First-principles data

crystal; space group; system; theory; remark; result; lab value
CaBi2O4; Fdd2; (010) surface, 8.9 Å film; PBEsol; -; "mean distance to the closest neighbouring atom 2.162 Å; film thickness (nucleus to nucleus) 7.172 Å; minimum interatomic distance 2.108 Å"; -
CsKMg2SbAs; Imm2; -; PBEsol; -; volume 31.5 Å³/atom; -
Ti4BaS8; R-3m, no. 166; neutral vacancy on the Ti sublattice (site 1 of 2), 26-atom supercell; HSE06; -; D(E) averaged from about 0.4 eV below to about 0.4 eV above EF 0.328 states/eV per atom; -
Mg4SnTe2Se3; Cm; -; r2SCAN; doubtful; reciprocal of the direction-averaged inverse hole effective mass 0.994 m_e; -
Ti3Nb2C5 (1 0 0) surface; C2/m, no. 12; 4.4-Å-thick slab; HSE06; -; work function Φ 4.12 eV; -
Ga2PdRhLa; P4/nmm, no. 129; -; OFR2; doubtful: it includes the strain energy of another functional's geometry; formation energy -0.86 eV per atom; -
InNb3; P4/mmm, no. 123; neutral Nb-on-In antisite defect, 32-atom cell, Nb-rich growth conditions; PBEsol; -; energy of formation 0.34 eV; -
SnGe3O8; P2/m, no. 10; substitutional Cl impurity at the O site (site 3 of 4), 1 out of 32; r2SCAN; -; "lattice parameter a 4.552 Å; cell length b 2.992 Å; c lattice constant 9.147 Å; doped-site bond distance d_avg, averaged over the 3 nearest neighbours 2.267 Å; relative change in mean atomic volume 4.052 %"; -
baddeleyite titanium dioxide; -; substitutional Mg impurity at the Ti site, 1 out of 8; HSE06; doubtful: it includes the strain energy of another functional's geometry; energy of substitution 7.19 eV; -
Cd3ZnAs4O14; P1, no. 1; -; r2SCAN0; doubtful: it includes the strain energy of another functional's geometry; mixing energy relative to Zn2As2O7 and Cd2As2O7 in the P-1 structure 2.225 meV/atom; -
monoclinic gallium(III) sulfide; -; substitutional Al impurity at the Ga site (site 1 of 2), 1 out of 16; PBEsol; -; "computed maximum gap around the Fermi energy 1.799 eV; computed occupied-unoccupied gap 1.799 eV"; undoped Ga2S3 (Cc): band gap = 3.2 eV
NiAuSnSb; -; (11-20) film, about 10 Å thick (on the ordered crystal's own axes), with In for the outermost Sn; HSEsol; -; work function Φ 4.66 eV; -
Hg2Cd3STe4 (0 1 0) surface; P1, no. 1; 9.0-Å-thick slab; vdW-DF2; -; valence band maximum below the vacuum level 5.49 eV; -
beta-manganese dioxide; P4_2/mnm, no. 136; neutral vacancy on the O sublattice, 24-atom cell, Mn-rich growth conditions; PBEsol; -; energy of formation 0.42 eV; -
NiPt2Fe3 (1 0 0) surface; C2/m, no. 12; 12.8-Å-thick slab; r2SCAN; -; magnetization M 1.79 μB per atom; -
TaS2H; R3m; sheet, 2 layers; SCAN; -; valence band maximum below the vacuum level 6.59 eV; -